First-principles data

Q³ α-cristobalite SiO₂(101) surface (4.9 SiOH nm⁻²), band of the O-H stretch of hydrogen-bonded OH bonded to Si (one mode per cell) at the reacting site after the step O-H* + MoCl5 → O-MoCl4* + HCl, 1.6 nm² cell
functional: PBEsol
remark: such values missed their lab check in r2SCAN+rVV10; the product may have lower forms
harmonic frequency: 3430 cm-1